Crystal, Case, Functional, Remark, Result
"breaking of the Si-O bond in a cluster model of SiO2, SiF3-OSiF3, on reaction with F⁻ in the aqueous phase", "microsolvated by 3 extra waters, 1 mol/L etchant, associative route", PBE0-D3(BJ)/SMD//B3LYP-D4, this method missed its lab check, "Gibbs energy of the first intermediate relative to the separated reactants (adduct, 25 °C) -42.1 kJ/mol; Gibbs energy of the second transition state relative to the separated reactants (Si-O forms, 25 °C) -27.9 kJ/mol; Gibbs energy of the second intermediate relative to the separated reactants (adduct, 25 °C) -51.0 kJ/mol; Gibbs energy of the third transition state relative to the separated reactants (Si-O breaks and 3 H transfers, 25 °C) -13.9 kJ/mol; Gibbs energy of the product complex relative to the separated reactants (25 °C) -44.4 kJ/mol"
the aqueous cleavage of the Ge-H bond of Ge(SiH3)F2-H (a cluster model of SiGe) by OH⁻, "3 further explicit waters, etchant at 1 mol/L, associative path", PBE0-D3(BJ)/SMD//B3LYP-D4, this method missed its lab check, "Gibbs energy of the first intermediate relative to the separated reactants (adduct, 25 °C) -43.6 kJ/mol; Gibbs energy of the second intermediate relative to the separated reactants (with the bond broken and a new group on the center, 25 °C) 79.4 kJ/mol; Gibbs energy of the third transition state relative to the separated reactants (H transfer, 25 °C) 75.4 kJ/mol; Gibbs energy of the product complex relative to the separated reactants (25 °C) -60.6 kJ/mol"